First-principles data

Crystal & Case & Theory & Remark & ¹⁷O C_Q [MHz] & Quadrupolar asymmetry parameter ηQ \\
\hline
amorphous InGaZnO₄ cooled from the melt at 270 K/ps & O atom (bonded to 1 Ga and 3 Zn; 2.53 Å from the defect) at an O vacancy holding two H (charge 0; as two H on metals; the missing O was bonded to 1 In, 1 Ga and 2 Zn; nearest metals Ga at 1.8 Å, Zn at 2.0 Å, In at 2.2 Å, Zn at 2.3 Å and In at 3.6 Å) & r2SCAN meta-GGA & such values missed their lab check; a learned potential made the glass; the sign means little, as η is near 1 & -2.20 & 0.91 \\